Simulation summary

According to GAM, KIrTe2 [P-3m1] has a calculated band gap of 0.8 eV.
According to r²SCAN, NaBa2O6At [Fm-3m] has an atomic volume of 15 Å3/atom.
According to PBEsol, NaLuTe2 [R-3m] has an elastic stiffness c13 of 19.50 GPa, an elastic stiffness c33 of 47.15 GPa, an elastic stiffness c44 of 19.49 GPa, a Poisson's ratio (Voigt–Reuss–Hill average) of 0.242, an aggregate compressional wave velocity VP of 3.099 km/s and a transverse acoustic velocity vT in polycrystalline form of 1.808 km/s.
According to r²SCAN, MnP-type MoAs [Pnma] (+1.5% uniaxial strain along [010]) has a near-Fermi-level density of states (DOS, window half-width ≈ 0.2 eV) of 0.539 states/eV per atom, an elastic strain energy of 2.047 meV atom⁻¹ and a uniaxial normal stress (compression negative) of 2.559 GPa.
According to r²SCAN, MnFe3Pd3Ni [Pmm2] ((001)-plane biaxial strain: +0.8%) has a spin polarization P close to the Fermi level of -56.81 %, a largest atomic spin magnetic moment of 3.902 μ_B, an elastic strain energy of 1.625 meV atom⁻¹ and an average in-plane stress (tensile positive) of 2.458 GPa.
According to r²SCAN, NaLiNb2S4 [P-3m1] has an elastic stiffness c13 of 36.72 GPa, an elastic stiffness c33 of 145.0 GPa, an elastic stiffness c44 of 48.37 GPa, a Poisson's ratio (Voigt–Reuss–Hill average) of 0.223, an aggregate compressional wave velocity VP of 6.212 km/s and a transverse acoustic velocity vT in polycrystalline form of 3.710 km/s.
At the PBEsol level, VIn3O6 [R3] (spins ferromagnetic) shows an atomic volume of 12 Å3/atom.
At the r²SCAN level, Cu4ScInAl2S4Se4 [C2] ((100)-plane biaxial strain: +2%) shows an electron effective mass of 0.20 m_e.